Calculated properties

## HBiSe2O6 (No. 36), germanium-on-bismuth substitution, 1 in 4
HSE06+D3(BJ) results
theoretical max. energy gap near EF: 2.346 eV
theoretical E_LUMO − E_HOMO: 0.000 eV

## HfNbInC (No. 164), neutral niobium interstitial, 32-atom cell
rev-vdW-DF2 results
density of states N(E) averaged over approximately EF ± 0.4 eV: 0.431 states/eV per atom

## Sr4Sb2N (No. 139), (100) surface plane, 10.0 Å film
r²SCAN+SOC results
workfunction: 3.56 eV

## Ti3Sn (Pm-3m), Zn substituting for Sn, 1 in 8
MS-PBEl results
density of states N(E) averaged over approximately EF ± 0.4 eV: 1.352 states/eV per atom

## MgBeSn2P4 (I-4)
hybrid DFT (HSE06) results
a-axis length: 5.591 Å
cell length c: 11.31 Å
crystallographic density Dx: 3.706 g/cm^3
average nearest-neighbor distance: 2.323 Å
average distance between Sn and its 4 nearest neighbours: 2.518 Å

## Zn2SnSiP4 (C2)
DFT (PBEsol) results
conduction-band effective mass: 0.38 m_e

## MgLaAgSi2 (No. 119)
MVS results
density of states N(E) averaged over approximately EF ± 0.4 eV: 0.350 states/eV per atom

## InAl8 (No. 139)
MS1 results
theoretical energy gap: 0.00 eV

## MgLu2TiO6 (No. 14)
SevenNet-l3i5 (machine-learned potential) results
V/N: 11.1 Å^3/atom

## LaTlSSe (No. 160)
r²SCAN+SOC results
remark: doubtful: it includes the strain energy of another functional's geometry
formation energy from the elements: -1.68 eV atom⁻¹

## BaMgPdZn (No. 160)
DFT (r2SCAN) results
density of states N(E) averaged over approximately EF ± 0.4 eV: 0.537 states/eV per atom

## ScAg8Zn2 (No. 12), (110) surface plane, 7.9 Å film
DFT (LDA) results
workfunction: 4.39 eV

## AlSb
DFT (r2SCAN) results
a-axis length: 6.178 Å
experimental value: a = 6.136 Å (sphalerite, 298 K)

## ordered Na0.75Li0.25O (No. 8)
DFT (r2SCAN) results
V/N: 12.6 Å^3/atom

## KNaAsH (No. 156)
BLYP results
V/N: 26.7 Å^3/atom

## MgCu5 (No. 12)
hybrid DFT (HSE06) results
theoretical energy gap: 0.00 eV

## HfTiMoNi (No. 99), (110) surface plane, 4.5 Å film
DFT (PBEsol) results
surface formation energy: 2.18 J m-2

## AlN (P42/mnm), Ga substituting for Al, 1 in 32
r²SCAN+rVV10 results
substitutional energy: 2.03 eV

## ordered Zr0.5Ti0.5MoGe (No. 31)
DFT (LDA) results
density of states N(E) averaged over approximately EF ± 0.4 eV: 0.541 states/eV per atom

## PdZrAs2 (No. 129)
r²SCAN+D3(BJ) results
V/N: 17.3 Å^3/atom

## GeSiCSn (No. 25), (010) surface plane, 9.4 Å film
BEEF-vdW results
workfunction: 4.67 eV

## ZrTiMoPd (No. 216)
DFT (r2SCAN) results
density of states N(E) averaged over approximately EF ± 0.4 eV: 0.555 states/eV per atom

## CaYNi4Si4 (No. 65), palladium-on-nickel substitution, 1 in 12
HLE17 results
density of states N(E) averaged over approximately EF ± 0.4 eV: 0.560 states/eV per atom

## Zn2OSe (I-42d), (110) surface, 7.2 Å film
PBEsol+D3(BJ) results
remark: doubtful: it includes the strain energy of another functional's geometry
surface formation energy: 0.98 J m-2

## AgCu2AlS4 (No. 121), nickel-on-aluminum substitution, 1 in 4
PET-OMat-S (machine-learned potential) results
substitutional energy: 1.99 eV

## Zr2TaFe (No. 99), (110) surface plane, 4.4 Å film
DFT (LDA) results
workfunction: 3.63 eV

## Ti3FeN (No. 63), (110) surface plane, 5.7 Å film
DFT (r2SCAN) results
average nearest-neighbor distance: 2.060 Å
slab thickness d between the centres of the outermost atoms: 4.644 Å
minimum atomic pair distance r_min: 1.953 Å

## BaBiO3 (No. 2), antimony-on-bismuth substitution (site 2 of 2), 1 in 6
hybrid DFT (HSE06) results
substitutional energy: -2.48 eV

## KBPO4F (No. 9)
hybrid DFT (HSE06) results
a-axis length: 4.341 Å
b: 7.926 Å
cell length c: 12.33 Å

## Ag5Al2 (No. 139), (110) surface plane, 10.8 Å film
SOGGA results
workfunction: 4.44 eV

## GaAlAs2 (Pm), neutral As vacancy (site 6 of 6), 48-atom cell, from the pure elements
r²SCAN+SOC results
remark: doubtful: it includes the strain energy of another functional's geometry
energy of formation: 4.04 eV

## Cu4GaTe5 (No. 8), neutral gallium-on-copper antisite (site 1 of 4), 30-atom cell
hybrid DFT (HSE06) results
density of states N(E) averaged over approximately EF ± 0.4 eV: 0.392 states/eV per atom